DFT results

Compound, Space group, Functional, Result
monoclinic Rb2Pm2US6, No. 12, r2SCAN+rVV10 shifted to the HSE06 gap, long-wavelength refractive index 2.05; electronic dielectric constant 4.20; refractive index at 589 nm 2.12; long-wavelength Δn 0.152; Δn at 589 nm 0.183; ν_d 18
monoclinic C6H22N2O6P2, No. 14, r2SCAN+rVV10 shifted to the HSE06 gap, long-wavelength refractive index 1.57; electronic dielectric constant 2.45; refractive index at 589 nm 1.58; long-wavelength Δn 0.023; Δn at 589 nm 0.023; ν_d 75
CaYbGe2N4, I-4, r2SCAN shifted to the HSE06 gap, long-wavelength refractive index 2.31; electronic dielectric constant 5.35; refractive index at 589 nm 2.48; long-wavelength Δn 0.083; Δn at 589 nm 0.093; photon energy hν at the 1 per micron onset of direct absorption 2.27 eV
NaCuO2, C2/m, r2SCAN shifted to the HSE06 gap, long-wavelength refractive index 2.13; electronic dielectric constant 4.53; refractive index at 589 nm 2.26; long-wavelength Δn 0.853; Δn at 589 nm 1.025; photon energy hν at the 1 per micron onset of direct absorption 2.95 eV